| Compound | Symmetry | System | Functional | Remark | Result |
|---|---|---|---|---|---|
| cubic Zn6SnPbO2 | #225 | - | SevenNet-0 (machine-learned potential) | - | lowest Γ-point phonon frequency excluding acoustic modes (imaginary reported as negative) -209.2 cm-1 |
| CaF2-type nickel disilicide | - | - | PET-MAD-S 1.6 (machine-learned potential) | without LO-TO splitting | highest phonon wavenumber at q = 0 (without LO–TO splitting) 329 cm-1 |
| Ga3AlO6 | Cm | +2% uniaxial strain along [010] | GFN1-xTB (tight binding) | - | volume 11 A^3/atom |
| tetragonal PbGeTi2O6 | #107 | -2% (001) biaxial strain | DFT-PBE | doubtful | average electron effective mass 1.35 m_e |
| tetragonal Cd2SeTe | #115 | - | PET-OMat-S (machine-learned potential) | - | G_H 14.18 GPa; Young's modulus E in the Hill approximation 38.00 GPa; total energy with respect to the R3m structure -4.42 meV/atom |
| TiS2 (titanium(IV) sulfide) | - | sheet, keeping the TiSe2 lattice | DFT-PBE | - | lowest Γ-point phonon frequency excluding acoustic modes (imaginary reported as negative) 60.03 cm-1 |
| InGaAl2P4 | Cm | -4.5% biaxial strain in the (001) plane | GFN1-xTB (tight binding) | - | volume 22 A^3/atom |
| As2Te3 | - | sheet, +2.4% biaxial strain in its plane | HSE06@PBE | - | calculated energy band gap 0.8 eV |